DFT (r2SCAN) run on Au1 Cl3 Rb1 (C2/m) finished: electron density-of-states effective mass = 1.39 m₀, smallest principal value of the conduction-band effective mass tensor = 0.13 m₀, energy separation to the next conduction band at the CBM = 3.90 eV, DOS effective mass m_d* for holes = 1.25 m₀, lowest hole effective mass in any crystal direction = 0.33 m₀, hole effective mass in the heaviest direction = 1.96 m₀
DFT (r2SCAN) run on γ-Ge3N4 finished: electron density-of-states effective mass = 0.88 m₀, smallest principal value of the conduction-band effective mass tensor = 0.42 m₀, largest principal value of the conduction-band effective mass tensor = 0.42 m₀, energy separation to the next conduction band at the CBM = 0.00 eV, DOS effective mass m_d* for holes = 8.99 m₀, lowest hole effective mass in any crystal direction = 1.13 m₀
r²SCAN+D4 run on Mo1 Se4 Te2 W2 (Amm2) finished: electron density-of-states effective mass = 0.80 m₀, smallest vertical gap to the next band up among states near the conduction band edge = 0.42 eV, smallest principal value of the conduction-band effective mass tensor = 0.69 m₀, largest principal value of the conduction-band effective mass tensor = 0.81 m₀, energy separation to the next conduction band at the CBM = 0.59 eV, DOS effective mass m_d* for holes = 2.32 m₀
r²SCAN+rVV10 run on Cd3 Se5 Sn1 (P1) finished: electron density-of-states effective mass = 0.13 m₀, smallest principal value of the conduction-band effective mass tensor = 0.13 m₀, largest principal value of the conduction-band effective mass tensor = 0.16 m₀, energy separation to the next conduction band at the CBM = 2.44 eV, DOS effective mass m_d* for holes = 1.05 m₀, lowest hole effective mass in any crystal direction = 0.26 m₀
r²SCAN+U run on delafossite CuFeO2 (R-3m) finished: electron density-of-states effective mass = 2.66 m₀, smallest vertical gap to the next band up among states near the conduction band edge = 0.07 eV, smallest principal value of the conduction-band effective mass tensor = 1.61 m₀, largest principal value of the conduction-band effective mass tensor = 2.37 m₀, energy separation to the next conduction band at the CBM = 0.15 eV, DOS effective mass m_d* for holes = 11.82 m₀
DFT (r2SCAN) run on Ca2 O4 Pb1 (Pbam) finished: electron density-of-states effective mass = 0.405 m₀, smallest principal value of the conduction-band effective mass tensor = 0.357 m₀, largest principal value of the conduction-band effective mass tensor = 0.457 m₀, energy separation to the next conduction band at the CBM = 1.30 eV, DOS effective mass m_d* for holes = 2.66 m₀, lowest hole effective mass in any crystal direction = 1.178 m₀
r²SCAN+rVV10 run on Cs2AgAuCl6 (I4/mmm) finished: electron density-of-states effective mass = 2.42 m₀, smallest principal value of the conduction-band effective mass tensor = 0.27 m₀, energy separation to the next conduction band at the CBM = 3.89 eV, DOS effective mass m_d* for holes = 1.37 m₀, lowest hole effective mass in any crystal direction = 0.46 m₀, hole effective mass in the heaviest direction = 0.50 m₀
DFT (r2SCAN) run on Mn2 Na1 Sb1 Se1 (P4mm) finished: electron density-of-states effective mass = 1.08 m₀, smallest principal value of the conduction-band effective mass tensor = 0.83 m₀, largest principal value of the conduction-band effective mass tensor = 2.31 m₀, energy separation to the next conduction band at the CBM = 0.33 eV, DOS effective mass m_d* for holes = 2.15 m₀, lowest hole effective mass in any crystal direction = 0.30 m₀
DFT (r2SCAN) run on HgAl2S4 (Fd-3m) finished: electron density-of-states effective mass = 0.16 m₀, smallest principal value of the conduction-band effective mass tensor = 0.17 m₀, largest principal value of the conduction-band effective mass tensor = 0.17 m₀, energy separation to the next conduction band at the CBM = 0.39 eV, DOS effective mass m_d* for holes = 4.68 m₀, lowest hole effective mass in any crystal direction = 0.70 m₀
r²SCAN+rVV10 run on orthorhombic Sr2Si finished: electron density-of-states effective mass = 0.34 m₀, smallest principal value of the conduction-band effective mass tensor = 0.14 m₀, largest principal value of the conduction-band effective mass tensor = 0.62 m₀, energy separation to the next conduction band at the CBM = 0.83 eV, DOS effective mass m_d* for holes = 1.61 m₀, lowest hole effective mass in any crystal direction = 0.46 m₀
DFT (r2SCAN) run on KBiS2 (R-3m) finished: electron density-of-states effective mass = 0.467 m₀, smallest principal value of the conduction-band effective mass tensor = 0.20 m₀, largest principal value of the conduction-band effective mass tensor = 3.24 m₀, energy separation to the next conduction band at the CBM = 1.42 eV, DOS effective mass m_d* for holes = 15.519 m₀, lowest hole effective mass in any crystal direction = 1.215 m₀
r²SCAN+rVV10 run on Ag1 Cd1 I6 Sc1 (P312) finished: electron density-of-states effective mass = 5.52 m₀, smallest principal value of the conduction-band effective mass tensor = 1.00 m₀, largest principal value of the conduction-band effective mass tensor = 23.47 m₀, energy separation to the next conduction band at the CBM = 0.39 eV, DOS effective mass m_d* for holes = 4.55 m₀, lowest hole effective mass in any crystal direction = 1.09 m₀
DFT (r2SCAN) run on Ag2 Cl4 Pd1 (Cmce) finished: electron density-of-states effective mass = 4.781 m₀, smallest principal value of the conduction-band effective mass tensor = 3.297 m₀, largest principal value of the conduction-band effective mass tensor = 4.063 m₀, energy separation to the next conduction band at the CBM = 0.16 eV, DOS effective mass m_d* for holes = 1.385 m₀, lowest hole effective mass in any crystal direction = 0.969 m₀
r²SCAN+rVV10 run on Fe1 Li1 S2 (I-42d) finished: electron density-of-states effective mass = 1.91 m₀, smallest principal value of the conduction-band effective mass tensor = 1.88 m₀, largest principal value of the conduction-band effective mass tensor = 2.41 m₀, energy separation to the next conduction band at the CBM = 0.37 eV, DOS effective mass m_d* for holes = 2.30 m₀, lowest hole effective mass in any crystal direction = 1.27 m₀
DFT (r2SCAN) run on I2 Te2 Th1 (P-1) finished: electron density-of-states effective mass = 2.49 m₀, smallest principal value of the conduction-band effective mass tensor = 0.75 m₀, largest principal value of the conduction-band effective mass tensor = 3.99 m₀, energy separation to the next conduction band at the CBM = 0.50 eV, m*_DOS of holes (r2SCAN) = 3.87 m₀, lowest hole effective mass in any crystal direction = 0.86 m₀
DFT (r2SCAN) run on Si10O19 (P1) finished: electron density-of-states effective mass = 1.19 m₀, smallest principal value of the conduction-band effective mass tensor = 0.39 m₀, energy separation to the next conduction band at the CBM = 0.69 eV, DOS effective mass m_d* for holes = 1.29 m₀, lowest hole effective mass in any crystal direction = 0.38 m₀, splitting between the top two valence bands at the VBM = 1.41 eV
DFT (r2SCAN) run on Au1 Lu1 O2 (P63/mmc) finished: electron density-of-states effective mass = 0.69 m₀, smallest principal value of the conduction-band effective mass tensor = 0.38 m₀, largest principal value of the conduction-band effective mass tensor = 0.98 m₀, energy separation to the next conduction band at the CBM = 1.04 eV, DOS effective mass m_d* for holes = 5.18 m₀, lowest hole effective mass in any crystal direction = 0.65 m₀
DFT (r2SCAN) run on Al2 K2 O7 Sb2 (P-3m1) finished: electron density-of-states effective mass = 1.15 m₀, smallest principal value of the conduction-band effective mass tensor = 0.60 m₀, largest principal value of the conduction-band effective mass tensor = 1.15 m₀, energy separation to the next conduction band at the CBM = 1.67 eV, DOS effective mass m_d* for holes = 7.12 m₀, lowest hole effective mass in any crystal direction = 1.45 m₀
r²SCAN+rVV10 run on As1 Br2 In3 Se2 (Imm2) finished: electron density-of-states effective mass = 0.21 m₀, smallest principal value of the conduction-band effective mass tensor = 0.18 m₀, largest principal value of the conduction-band effective mass tensor = 0.26 m₀, energy separation to the next conduction band at the CBM = 1.52 eV, DOS effective mass m_d* for holes = 1.23 m₀, lowest hole effective mass in any crystal direction = 0.33 m₀
DFT (r2SCAN) run on Be1 Ge1 N2 (Pna21) finished: electron density-of-states effective mass = 0.36 m₀, smallest principal value of the conduction-band effective mass tensor = 0.33 m₀, largest principal value of the conduction-band effective mass tensor = 0.42 m₀, energy separation to the next conduction band at the CBM = 1.47 eV, DOS effective mass m_d* for holes = 1.53 m₀, lowest hole effective mass in any crystal direction = 0.80 m₀
r²SCAN+rVV10 run on O3 Rb2 Sn2 (Pmmn) finished: electron density-of-states effective mass = 0.59 m₀, smallest principal value of the conduction-band effective mass tensor = 0.26 m₀, largest principal value of the conduction-band effective mass tensor = 0.89 m₀, energy separation to the next conduction band at the CBM = 0.06 eV, DOS effective mass m_d* for holes = 0.28 m₀, lowest hole effective mass in any crystal direction = 0.25 m₀
r²SCAN+D4 run on Ga1 I1 Te1 (P-3m1) finished: electron density-of-states effective mass = 0.46 m₀, smallest vertical gap to the next band up among states near the conduction band edge = 0.48 eV, smallest principal value of the conduction-band effective mass tensor = 0.23 m₀, largest principal value of the conduction-band effective mass tensor = 0.72 m₀, energy separation to the next conduction band at the CBM = 0.59 eV, DOS effective mass m_d* for holes = 3.94 m₀
r²SCAN+rVV10 run on Cl1 P1 Si1 (P-3m1) finished: electron density-of-states effective mass = 2.38 m₀, smallest principal value of the conduction-band effective mass tensor = 0.23 m₀, largest principal value of the conduction-band effective mass tensor = 5.57 m₀, energy separation to the next conduction band at the CBM = 0.16 eV, DOS effective mass m_d* for holes = 2.40 m₀, lowest hole effective mass in any crystal direction = 0.66 m₀
r²SCAN+rVV10 run on Cd2 Sb2 Sr1 (P-3m1) finished: electron density-of-states effective mass = 0.36 m₀, smallest principal value of the conduction-band effective mass tensor = 0.09 m₀, largest principal value of the conduction-band effective mass tensor = 2.34 m₀, energy separation to the next conduction band at the CBM = 1.18 eV, DOS effective mass m_d* for holes = 0.55 m₀, lowest hole effective mass in any crystal direction = 0.24 m₀
DFT (r2SCAN) run on Ac3 Ga1 O6 (P21/c) finished: electron density-of-states effective mass = 0.33 m₀, smallest principal value of the conduction-band effective mass tensor = 0.32 m₀, largest principal value of the conduction-band effective mass tensor = 0.36 m₀, energy separation to the next conduction band at the CBM = 0.48 eV, DOS effective mass m_d* for holes = 11.40 m₀, lowest hole effective mass in any crystal direction = 2.09 m₀
r²SCAN+rVV10 run on Ag1 I1 (Cmcm) finished: electron density-of-states effective mass = 0.21 m₀, smallest principal value of the conduction-band effective mass tensor = 0.19 m₀, largest principal value of the conduction-band effective mass tensor = 0.28 m₀, energy separation to the next conduction band at the CBM = 0.94 eV, DOS effective mass m_d* for holes = 0.91 m₀, lowest hole effective mass in any crystal direction = 0.34 m₀ [measured: Ag1 I1 (phase not stated): electron mass 0.53 m_e (weighted average over directions)]
r²SCAN+D4 run on beta-ZrNBr finished: electron density-of-states effective mass = 2.82 m₀, smallest vertical gap to the next band up among states near the conduction band edge = 1.13 eV, smallest principal value of the conduction-band effective mass tensor = 0.54 m₀, energy separation to the next conduction band at the CBM = 1.18 eV, DOS effective mass m_d* for holes = 1.32 m₀, smallest separation ΔE_min to the next band for near-edge hole states = 0.74 eV
r²SCAN+rVV10 run on Pt1 S1 Sn1 (Pca21) finished: electron density-of-states effective mass = 0.62 m₀, smallest principal value of the conduction-band effective mass tensor = 0.20 m₀, largest principal value of the conduction-band effective mass tensor = 0.33 m₀, energy separation to the next conduction band at the CBM = 0.63 eV, DOS effective mass m_d* for holes = 1.84 m₀, lowest hole effective mass in any crystal direction = 0.31 m₀
r²SCAN+rVV10 run on rock-salt ScN (Fm-3m) finished: electron density-of-states effective mass = 0.73 m₀, smallest principal value of the conduction-band effective mass tensor = 0.24 m₀, largest principal value of the conduction-band effective mass tensor = 0.24 m₀, energy separation to the next conduction band at the CBM = 4.89 eV, DOS effective mass m_d* for holes = 0.97 m₀, lowest hole effective mass in any crystal direction = 0.42 m₀
DFT (r2SCAN) run on AuCl (Cmme) finished: electron density-of-states effective mass = 1.51 m₀, smallest principal value of the conduction-band effective mass tensor = 0.67 m₀, largest principal value of the conduction-band effective mass tensor = 1.87 m₀, energy separation to the next conduction band at the CBM = 1.28 eV, DOS effective mass m_d* for holes = 0.68 m₀, lowest hole effective mass in any crystal direction = 0.41 m₀
r²SCAN+rVV10 run on I5 In1 Sn2 (I4/mcm) finished: electron density-of-states effective mass = 0.88 m₀, smallest principal value of the conduction-band effective mass tensor = 0.22 m₀, energy separation to the next conduction band at the CBM = 1.02 eV, DOS effective mass m_d* for holes = 2.31 m₀, lowest hole effective mass in any crystal direction = 0.68 m₀, hole effective mass in the heaviest direction = 0.81 m₀
r²SCAN+D4 run on matlockite-type BiOI finished: electron density-of-states effective mass = 0.82 m₀, smallest vertical gap to the next band up among states near the conduction band edge = 0.62 eV, smallest principal value of the conduction-band effective mass tensor = 0.21 m₀, largest principal value of the conduction-band effective mass tensor = 31.12 m₀, energy separation to the next conduction band at the CBM = 0.73 eV, DOS effective mass m_d* for holes = 3.90 m₀